At the TASK level, near-interfacial V_O in an amorphous HfO₂/In₂O₃ bilayer, both layers amorphous (distance to interface 2 = 6.5 Å, in a-In₂O₃, In coordination number 4) (remark: one site in one model; the glass itself may hold the carrier; not converged with the cell's size; a lower structure may be missing; the same calculation in HSE06 missed its lab check) shows a (+2/0) charge transition level above the VBM of amorphous In₂O₃ of 1.79 eV.